Calculated properties

## ordered ZnSe0.5Te0.5 (space group P-6m2)
WC results
volume: 20.6 Å³ per atom

## ordered In0.5Ga0.5S (space group P6_3mc)
PET-OMat-S+D3(BJ) (machine-learned potential) results
energy of formation: -0.63 eV per atom